Task: estimate the HSE06 result for AgBe2Au3O8 in P21/m.
Answer: calculated minimum direct band gap 2.32 eV and calculated band gap including spin-orbit coupling 2.19 eV

Q: What does r2SCAN give for MnF2 in Fm-3m?
A: The formation energy is -2.9 eV/atom.
As measured, MnF2 (P42/mnm) has a formation enthalpy of -794.96 kJ/mol (298 K).

Q: What does RPBE give for a (010)-oriented surface of orthorhombic Co2MnN3 in Imm2?
A: The RPBE ΔE_ads(*O) is 1.58 eV, the adsorption energy of CO calculated with the RPBE functional is -0.79 eV and the RPBE-calculated ΔE_ads(O) − ΔE_ads(CO) is 2.37 eV.

Q: What does HSE06 give for hexagonal ordered Mg0.25Zn0.75 in P6_3/mmc?
A: The calculated bandgap energy is 0.0 eV.

Q: What does r2SCAN give for monoclinic La4Y2O9 in C2/m (non-spin-polarized)?
A: The ρ is 6.30 g/cm^3 and the energy of cohesion is 7.00 eV/atom.

Task: estimate the BEEF-vdW, on RPBE's structures result for a (001)-oriented surface of monoclinic Cu11Au7Si2 in Cm (slab: large).
Answer: H adsorption energy (BEEF-vdW) 0.15 eV, O adsorption energy (BEEF-vdW) 1.70 eV and difference in adsorption energies ΔE_ads(H) − ΔE_ads(O) at the BEEF-vdW level -1.55 eV

Task: estimate the r2SCAN result for rhombohedral MnFe4NiAl4 in R3m.
Answer: formation energy -0.3 eV/atom

Q: What does HSE06 give for tetragonal Ba2Fe2O5 in P4/mmm?
A: The cell volume per atom is 14 A^3/atom.

Task: estimate the r2SCAN result for monoclinic Zr2O3(TeO3) in P2_1.
Answer: ρ 5.74 g/cm^3, energy relative to the most stable decomposition products 90 meV/atom and energy of cohesion 6.18 eV/atom

Q: What does r2SCAN give for a (011)-oriented surface of orthorhombic ZrNiH3 in Cmcm (non-spin-polarized)?
A: The E_vac − EF is 4.1 eV.

Q: What does r2SCAN give for a (31-4)-oriented surface of monoclinic In2SnO5 in C2/c?
A: The surface energy σ is 1.2 J/m².

Task: estimate the r2SCAN result for the (101) surface of TiGaAl2 in I4/mmm.
Answer: surface energy σ 1.7 J/m²

Task: estimate the r2SCAN+rVV10 result for rhombohedral Li4Sn in R-3m.
Answer: cell volume per atom 18 A^3/atom

Q: What does r2SCAN give for a (010)-oriented surface of monoclinic Zn4PSeSCl in Pc?
A: The surface energy σ is 0.3 J/m².

Task: estimate the r2SCAN+rVV10 result for BaLuGaSe4 in Pnma.
Answer: calculated bandgap energy 2.3 eV

Task: estimate the r2SCAN+rVV10 result for a (100)-oriented surface of monoclinic Ba2(PO4)I in P2_1/c (atoms: as cut).
Answer: semilocal IP 8.01 eV and EA (semi-local DFT) 3.08 eV

Task: estimate the r2SCANh result for Sr16Ti6IrTaO32 in P2/m.
Answer: calculated band gap including spin-orbit coupling 1.93 eV, ρ 5.59 g/cm^3 and energy relative to the most stable decomposition products -5 meV/atom

Task: estimate the HSE06 result for rhombohedral SrMn4S5 in R-3m.
Answer: calculated bandgap energy 2.5 eV

Q: What does r2SCAN give for the (110) surface of Cs2MgTe2 in Ibam?
A: The surface energy σ is 0.2 J/m².

Task: estimate the r2SCAN+U result for monoclinic WSi2O6 in C2/c.
Answer: modulus of rigidity (G) 58 GPa and modulus of elasticity 150 GPa

Q: What does r2SCAN give for a (111)-oriented surface of monoclinic Sc7RhO12 in C2/c?
A: The surface energy σ is 1.2 J/m².

Q: What does r2SCAN give for HfPd2Ag in I4/mmm?
A: The bulk modulus B0 is 171 GPa.

Task: estimate the r2SCAN result for the (121) surface of Ac3Cu4Ge4 in Immm.
Answer: surface energy σ 0.9 J/m²

Q: What does r2SCAN give for orthorhombic Cs3W2Si2N8 in Pmm2 (remark: the magnetic order is undecided)?
A: The net magnetic moment μ is 0.1 Bohr magnetons per atom.